Computed values

formula  symmetry  case  theory  remark  result
•N≡Ga2Al dangling bond with an added H, near the interface of Si<sub>3</sub>N<sub>4</sub> on polar-face Al<sub>0.25</sub>Ga<sub>0.75</sub>N  -  1.0 Å from the Si<sub>3</sub>N<sub>4</sub>/N-face Al<sub>0.25</sub>Ga<sub>0.75</sub>N(000-1) interface (interface 2), on the Al<sub>0.25</sub>Ga<sub>0.75</sub>N side  DFT (r2SCAN)  one site in one model; this method missed its lab check  equilibrium N-H bond length, charge state 0 1.010 Å; N-H stretch harmonic vibrational frequency in the 0 charge state 3544 cm-1; anharmonic N-H stretch wavenumber, charge state 0 3389 cm-1; harmonic N-D stretch wavenumber at charge state 0 2590 cm-1; anharmonic N-D stretch wavenumber at charge state 0 2506 cm-1
the reaction Ni(EtCp)* → Ni(cyclo[C(CHCH3)CHCHCHCH])* + H* on Al-terminated NiAl(100)  -  -  harmonic transition-state theory on r2SCAN+rVV10//rev-vdW-DF2  the same calculation in rev-vdW-DF2 missed its lab check on barriers  decadic logarithm of the forward rate coefficient in s⁻¹ at 200 °C 4.5; decadic logarithm of the forward rate coefficient in s⁻¹ at 300 °C 5.8; decadic logarithm of the forward rate coefficient in s⁻¹ at 400 °C 6.7; log10 of the reverse reaction rate per site in s⁻¹ at unit coverages and 300 °C 3.0
V_O + H near the interface of a-HfO<sub>2</sub> on a-Al<sub>2</sub>O<sub>3</sub>  -  z = 1.9 Å into amorphous HfO<sub>2</sub>, with z = 0 at interface 1  hybrid DFT (HSE06)  one site in one model  net spin moment, q = +1 0.00 μ_B; nearest-neighbor distance of the H atom, to Hf, charge state +1 2.081 Å; atomic charge of H in the intrinsic atomic orbital basis, charge state +1 -0.35 e
monoclinic HfO2  P21/c  La on Hf's site next to interstitial Cu, in its lowest form at each charge  hybrid DFT (HSE06)  not checked against measurements  double donor level (+2/+1) above E<sub>v</sub> 0.92 eV; pressure coefficient of the energy separation from the VBM up to the (+2/+1) level -13 meV/GPa; pressure coefficient of the energy separation from the (+2/+1) level up to the CBM 13 meV/GPa
4H-SiC  P6<sub>3</sub>mc  B<sub>Si</sub>-C<sub>i</sub> pair, lowest formation energy configuration for each q  DFT (r2SCAN)  not checked against measurements  lowest eigenvalue of the elastic dipole tensor in charge state +1, with the Fermi level at the VBM (positive for lattice expansion) -7.4 eV; intermediate principal component of the defect elastic dipole in charge state +1, Fermi energy at the valence-band maximum, positive for a defect that expands the host -4.3 eV; largest eigenvalue of the defect force-dipole tensor at charge +1, with the Fermi level at the valence band edge (positive when the defect expands the lattice) 21.6 eV
aqueous conversion of [ReO3(C6H5O2)(H2O)] (distorted octahedral, singlet, ligand bound by 1 phenolic O and 1 phenolic OH, protonated at coordinated phenolic O) to [ReO3(C6H5O2)] (trigonal bipyramidal, singlet, ligand bound by 1 phenolic O and 1 phenolic OH, protonated at coordinated phenolic O)  -  balanced by liquid water; ligand, in any protonation state: catecholate  PBE0-D3(BJ)/SMD//B3LYP-D4 with no outer waters  not checked against measurements  standard-state Gibbs free energy change (25 °C) -8.4 kJ/mol
SiH3Cl adsorbed on Sc/Si-terminated ScSi(010) (axes c < a < b)  -  -  r2SCAN+rVV10//rev-vdW-DF2  the same calculation in rev-vdW-DF2 missed its lab check on binding energies; some starts fell apart, so it may be short-lived  ΔG<sub>ads</sub> (harmonic approximation, 200 °C, 10 Pa) -0.18 eV; ΔG<sub>ads</sub> (harmonic approximation, 300 °C, 10 Pa) 0.07 eV; ΔG<sub>ads</sub> (harmonic approximation, 400 °C, 10 Pa) 0.32 eV
ferroelectric Pca2_1 Hf<sub>0.5</sub>Zr<sub>0.5</sub>O<sub>2</sub>(001) film sandwiched between O-terminated IrO<sub>2</sub>(100) electrodes under short-circuit conditions  -  8 cation planes thick, ordered alloy, rutile IrO2 strained to fit the film, abrupt single-domain model, polarization counted from cubic fluorite, with 1/2 O removed for each outermost cation at its top interface  LDA on r2SCAN+rVV10 geometries  not checked against measurements; an electrode reconstructed  difference in average electron barrier height of the two interfaces (polarization up minus down) 0.71 eV; energy of the up-polarized state relative to the down-polarized state 0.17 J m-2